DFT results

CaPd2Ge2 (I4/mmm) by r2SCAN => density of states within about 0.2 eV of the Fermi level 0.497 states/eV per atom
SrCaO2 (R-3m) by rigid-ion Morse (force field) => elastic constant C44 70.92 GPa, Poisson's ratio (Hill average) 0.269, longitudinal speed of sound in a polycrystal 6.142 km/s, transverse speed of sound in a polycrystal 3.453 km/s, elastic Debye temperature 461.7 K